r2SCAN+U gives monoclinic TiFe$_2$O$_5$ (C2/c) a ΔE to next VB (same spin) of 0.00 eV.

r2SCAN+U gives K3CeU2O9 (P3m1) a ΔE to next VB (same spin) of 1.10 eV and a separation of the valence-band edges of the two spin channels of 1.05 eV.

r2SCAN+U gives tetragonal VBa$_2$O$_4$ (I4/mmm) a ΔE to next VB (same spin) of 1.23 eV.

r2SCAN+rVV10 predicts that tetragonal CuCsPS$_4$ (I4/mcm) has a ΔE to next VB (same spin) of 0.00 eV.